DFT results

[r2SCAN+U] β-CrPO4 [Cmcm]: maximum atomic magnetic moment μ_max = 2.41 μB, Js = 0.00 T, energy change from FM to the most stable non-FM ordering = -7 meV per magnetic atom [experiment: ordered moment 2.5 μB (β, CrVO4 type, for Cr, neutron diffraction)]
[r2SCAN+U] LiFe5O8 [R3m]: maximum atomic magnetic moment μ_max = 3.96 μB, Js = 0.79 T, energy change from FM to the most stable non-FM ordering = -197 meV per magnetic atom [experiment: LiFe5O8 (P4332): saturation magnetisation 0.39 T (saturation)]
[r2SCAN] RbPdF3 [Pm-3m]: maximum atomic magnetic moment μ_max = 1.22 μB, Js = 0.00 T, energy change from FM to the most stable non-FM ordering = -385 meV per magnetic atom
[r2SCAN+rVV10] EuBrCl [P4/nmm]: maximum atomic magnetic moment μ_max = 6.91 μB, Js = 0.91 T, energy change from FM to the most stable non-FM ordering = 2 meV per magnetic atom
[r2SCAN+rVV10] Cs2PbPdCl6 [Fm-3m, no. 225]: maximum atomic magnetic moment μ_max = 1.09 μB, Js = 0.00 T, energy change from FM to the most stable non-FM ordering = -125 meV per magnetic atom
[r2SCAN] LiCuMnTe2 [Fdd2, no. 43]: maximum atomic magnetic moment μ_max = 4.26 μB, Js = 0.00 T, energy change from FM to the most stable non-FM ordering = -87 meV per magnetic atom
[r2SCAN+rVV10] Gd3Mn7Bi10 [R-3m, no. 166] (remark: the magnetic order is undecided): maximum atomic magnetic moment μ_max = 7.10 μB, Js = 1.08 T, magnitude of the spin polarization at the Fermi level = 42 %, energy change from FM to the most stable non-FM ordering = 1 meV per magnetic atom
[r2SCAN] La3Cr3O8 [Pmmm, no. 47]: maximum atomic magnetic moment μ_max = 2.40 μB, Js = 0.00 T, magnitude of the spin polarization at the Fermi level = 0.0 %, energy change from FM to the most stable non-FM ordering = -138 meV per magnetic atom